| Formula | Space group | Case | Method | Result |
|---|---|---|---|---|
| CrSi2-type TaGe₂ | - | (0001)-oriented surface, 9.0-Å-thick slab | MACE-MPA-0 (machine-learned potential) | surface formation energy 1.5 J/m^2 |
| MoSi₃C₄ | Cm, #8 | neutral carbon-on-silicon antisite defect (C_Si) (site 5 of 6), relative to the pure elements, supercell of 32 atoms | MACE-MPA-0 (machine-learned potential) | E_f 4.2 eV |